Computed values

[r²SCAN with HSE06 band edges] BiTa7O19 in P-6c2, Pb on Bi's site, in the growth that favours it most (remark: further charges may be stable): defect formation enthalpy with the Fermi energy at midgap = 0.08 eV